Within PBE, ZrCdAu6SeS5 (P1) (remark: doubtful: it includes the strain energy of another functional's geometry) is found to have an energy of mixing from Au6CdZrSe6 and Au6CdZrS6 in the R3 structure of 5.623 meV/atom.